Calculated properties

Q: What does PBE0-D3(BJ) give for the gas-phase reaction AlF2Cl → AlF2 + Cl?
A: The Al-Cl bond length to the leaving ligand in the reactant is 2.060 angstrom, the total WMBO to the leaving ligand is 1.00, the inverse compliance constant of the breaking bond is 296 N/m, the total Bader charge of the departing ligand in the reactant complex is -0.80 e and the D_e (frozen fragment geometries) is 478 kJ mol⁻¹.

Task: estimate the ωB97M-V//r2SCAN+rVV10 result for the reaction HfCl4 → HfCl3* + Cl* at a full inhibitor layer of hexanethiol (bound by HexSH + OH* → C6H13S* + H2O; 4.2 per nm²), less one molecule per cell, on a-HfO2 with an OH site density of 6.7 sites/nm² (simulation cell cross-section 1.19 nm²) (remark: not checked against measurements; an unconfirmed saddle; one patch of a glass that a learned potential made).
Answer: transition-state energy relative to the separated reactants -1.22 eV, barrier height measured from the adsorbed state 1.06 eV and ΔE_TS, inhibited minus uninhibited surface, each at its best site 1.32 eV

Task: estimate the PBEsol + Boltzmann transport with a constant mean free path result for NaTl (sodium thallide) in No. 63 (r2SCAN-optimized geometry, lattice parameters a > b > c) (remark: the same calculation in r2SCAN missed its lab check; so anisotropic that a polycrystal's value can lie far from the mean).
Answer: apparent carrier concentration from the magnitude of the mean Hall coefficient at 295 K 5.20 ×10²² cm⁻³ and 295 K Hall mobility per nm of MFP 0.733 cm2/V·s

Task: estimate the LAK on r2SCAN geometries result for an H atom (of a hydroxyl; nearest O at 0.985 and 1.81 Å; its O has In at 2.11 Å (which has 5 O), Zn at 2.12 Å (4 O), Zn at 2.42 Å (5 O)) at interstitial H (charge -1; as a hydroxyl; nearest metals Zn at 2.3 Å, Ga at 2.5 Å, In at 2.5 Å, Zn at 2.7 Å and Ga at 2.8 Å) in amorphous In-Ga-Zn oxide (In:Ga:Zn = 4:1:1) (remark: such values missed their lab check, which had only other elements; a learned potential made the glass; it may ionize in a larger cell; metals trap two of the electrons, and in HSE06 such forms are almost never as stable as charge +1).
Answer: ²H QCC (C_Q) 0.227 MHz and asymmetry parameter of the nuclear quadrupole interaction 0.06

Q: What does rev-vdW-DF2 give for Y on W's site in free-standing monolayer 2H-WS2 (remark: not checked against measurements)?
A: The zero-charge defect formation energy, elemental metal reservoirs hcp Y and bcc W is 0.85 eV.

Q: What does r2SCAN+rVV10 give for the removal of one surface atom as AlO(g) on O-adsorbed Al(110) (θ = 6.7 O/nm², initially adsorbate-free surface) (0.90 nm^2 surface supercell) (remark: not checked against measurements; a rebuilt layer, which a real surface needn't reach; an upper bound)?
A: The removal energy at the easiest site found, with any ligands taken from the surface is 6.75 eV.

Q: What does r2SCAN ΔSCF on HSE06 geometries give for a Si atom (bonded to 1 H at 1.50 Å, 2 O at 1.63 to 1.64 Å and 1 Ge at 2.43 Å; bonded to the added H; 0.4 Å into the amorphous SiO2 from the Si0.75Ge0.25/SiO2 interface at the channel's upper face) at interstitial H (charge -1; 1.4 Å into the amorphous SiO2 from the Si0.75Ge0.25/SiO2 interface at the channel's upper face) in a stack of HfO2/SiO2/strained-Si0.75Ge0.25(001) stack (Si in-plane lattice parameter) (remark: atoms' shifts narrowly missed their lab check; one small model of the interface; the alloy is an ordered stand-in; the frozen core made Si's shifts 12% too large in test molecules)?
A: The Si 2p CLS vs. the same atom with the defect absent is -0.30 eV.

Q: What does LAK on r2SCAN geometries give for an O atom (bonded to 2 Ga and 2 Zn; 3.98 Å from the defect) at interstitial H (charge -1; as a hydroxyl; nearest metals In at 2.4 Å, In at 2.5 Å, Zn at 2.6 Å, Zn at 2.8 Å and Ga at 3.1 Å) in low-density a-InGaZnO4 (ρ = 5.24 g/cm³) (remark: such values missed their lab check; a learned potential made the glass; metals trap two of the electrons, and in HSE06 such forms are almost never as stable as charge +1; includes a lasting rearrangement of the glass)?
A: The ¹⁷O C_Q is 2.48 MHz.

Task: estimate the r2SCAN+rVV10 result for the band of the antisymmetric C-H stretch of CH3 bonded to N (the 4th highest in wavenumber of 4 such; 4 modes per cell) at the reacting site after the step Hf(NEtMe)4 → Hf(NEtMe)3* + NEtMe* on bare α-quartz SiO2(0001), closed by siloxane bridges (supercell cross-section 1.4 nm²) (remark: not checked against measurements; the product may have lower forms).
Answer: per-cell infrared absorption intensity for light polarized normal to the surface 54 km/mol

Task: estimate the ωB97X-D3(BJ) result for the product complex of the gas-phase reaction HfCpCl3 + SiH(OSiH3)3 → Hf(Si(OSiH3)3)Cl3 + CpH (singlet; second reactant: a molecular model of a hydride; surface modeled: silica).
Answer: r(H–C) for the bond made in the reaction 1.10 angstrom and MBO of the H–C bond that forms in the reaction 0.91

Task: estimate the r2SCAN+rVV10 result for dysprosium-doped tetragonal ZrO2 (space group P42/nmc) with Dy on 12.5% of its cation sites and compensating vacancies on 3.12% of its O sites (zero stress, one Zr28Dy4O62 special quasirandom structure (SQS)) (remark: this method missed its lab check; a more distorted form of the stress-free polar phase is lower).
Answer: ΔE relative to the polar Pca2_1 phase -53.7 meV per formula unit

Task: estimate the BEEF-vdW + harmonic transition-state theory on rescaled rev-vdW-DF2 geometries and vibrations result for outward boron transport at the (110)-oriented tantalum surface (1.6 × 10¹⁴ B atoms/cm², migration from the most favorable site 2.15–4.3 Å deep to the most favorable one no deeper than 2.15 Å) (remark: not checked against measurements).
Answer: lg(k/s⁻¹) at 200 °C -1.2, lg(k/s⁻¹) at 300 °C 1.3 and lg(k/s⁻¹) at 400 °C 3.1

Q: What does DFT (r2SCAN) give for Ga on C's site in 4H-SiC in P63mc (4H polytype, hexagonal (h) C site, charge +1, 2 unpaired electrons)?
A: The on-site force constant of Ga along the softest direction is 14.9 eV/Å², the Ga self-force constant in the principal direction of intermediate stiffness is 14.9 eV/Å² and the on-site IFC of Ga (stiffest axis) is 24.0 eV/Å².

Task: estimate the CCSD(T)//ωB97X-D3(BJ) result for gaseous C2H5Br (name: bromoethane).
Answer: ionization energy without geometry relaxation 10.30 eV and IE_ad 10.22 eV

Q: What does DFT (PBEsol) give for As migration by the interstitial mechanism in C in Fd-3m (path: the lowest for long-range travel, charge +1) (remark: a change of spin could lower the barrier; the same calculation in r2SCAN missed its lab check)?
A: The lowest principal value of the migration dipole tensor, P_saddle − ⟨P_ground⟩ with the ground state averaged over its orientations (positive when it dilates the lattice) is -18.7 eV, the middle principal value of the elastic dipole difference between the transition state and the orientational average of the ground state, positive for expansion is 3.1 eV and the max. principal value of the migration dipole tensor, transition state minus orientational average of the ground state (> 0 for expansion) is 20.8 eV.

Q: What does BEEF-vdW on rev-vdW-DF2 geometries give for an ordered monolayer of the alkene C20H40 (Si-H* + R-CH=CH2 → Si-CH2CH2R*, R = octadecyl) on H-passivated Si(111) surface with one H per top-layer Si (Γ = 3.91 molecules nm⁻², 2/cell) (remark: this kind of calculation missed its lab check; such changes were mostly too negative)?
A: The change in work function after coating, taken as the vacuum-level step with band bending neglected is -0.75 eV.